{"formula": "vacuum-separated ZrO2 (001) slab containing 6 cation planes and constructed from the non-centrosymmetric orthorhombic structure (space group Pca2_1)", "case": "polar axis c, with 1 × (O replaced by N on the positive face and H⁺ added on the negative face) per 27 Å² cell", "xc": "HSE06 on r²SCAN+rVV10 geometries", "remark": "not checked against measurements", "surface energy per unit area (mean of both faces, relative to the crystal and free NH3 and H2O at 0 K) [J/m2]": 2.2, "energy measured from bulk monoclinic (P21/c) and reservoirs of free NH3 and H2O at 0 K [meV per cation]": 659.9, "energy of the parent bulk crystal relative to the bulk monoclinic (P21/c) phase [meV per cation]": 62.7}
{"formula": "free-standing (010) slab of antipolar orthorhombic (Pbca) Hf0.5Zr0.5O2 with 6 cation layers", "case": "indexed on a 10.0 × 5.2 × 5.1 Å cell, Hf and Zr in alternate planes, at +3% biaxial strain, bare", "xc": "r²SCAN on r²SCAN+rVV10 geometries", "remark": "not checked against measurements; it may have no barrier to the lower form; only metastable", "surface energy per unit area (mean of both faces, relative to the equally strained crystal) [J/m2]": 1.5, "E − E_bulk(monoclinic P21/c, unstrained) [meV per cation]": 531.0, "absolute electrostatic potential energy difference between the vacuum regions on either side of the slab [eV]": 0.41}
{"formula": "vacuum-separated HfO2 (011) slab containing 8 cation planes and constructed from the non-centrosymmetric orthorhombic structure (space group Pca2_1)", "case": "polar axis c, with 1 × (O replaced by N on the positive face and H⁺ added on the negative face) per 37 Å² cell", "xc": "r²SCAN+rVV10", "remark": "not checked against measurements", "surface energy per unit area (mean of both faces, relative to the crystal and free NH3 and H2O at 0 K) [J/m2]": 2.2, "energy measured from bulk monoclinic (P21/c) and reservoirs of free NH3 and H2O at 0 K [meV per cation]": 687.2, "energy of the parent bulk crystal relative to the bulk monoclinic (P21/c) phase [meV per cation]": 44.8}